First-principles data

| Formula | Symmetry | System | Theory | Remark | Result |
|---|---|---|---|---|---|
| monoclinic Ca2Pb3O8 | C2/m | Cu_i | r2SCAN | may include the filling of a band | Cu binding energy (one added atom) -0.86 eV |
| triclinic Rb3LiHf11Te24 | P-1 | Cu_i | r²SCAN+rVV10 | may include the filling of a band | Cu binding energy (one added atom) -0.02 eV |
| monoclinic Mg7Ti10N18 | C2 | Cu_i | r2SCAN | may include the filling of a band | Cu binding energy (one added atom) -0.27 eV |
| Y3NbO7 | C2221 | interstitial Cu | r2SCAN | - | Cu binding energy (one added atom) -3.35 eV; volume occupied by a single inserted Cu atom 5.3 Å^3; change in total cell magnetisation on addition of one copper atom 1 μB |